Calculated properties

The indium–oxygen complex (In_Si–O_i) in Si was studied in r2SCAN meta-GGA, where its binding energy of the complex ((In_Si–O_i)⁻¹ from In_Si⁻¹ + O_i⁰, energy released on pairing) equals -0.18 eV.
a (100)-oriented GaAlN2 surface [Pmc21] (AlN termination above GaN, from the bulk band edges) was studied in r2SCAN meta-GGA, where its valence band maximum below the vacuum level equals 6.04 eV.